Simulation summary

V_O + N near the interface of a-Al₂O₃ on a-InGa₃Zn₂O₈, a-InGa₃Zn₂O₈ side of interface 1, d = 1.1 Å
functional: TASK
remark: one site in one model; a metastable level in HSE06; the glass itself may hold the carrier; includes a wider rearrangement of the stack; an unsure charge correction; its depth differs with its charge; the same calculation in HSE06 missed its lab check
(+4/+3) charge transition level above the VBM of amorphous InGa₃Zn₂O₈: 0.54 eV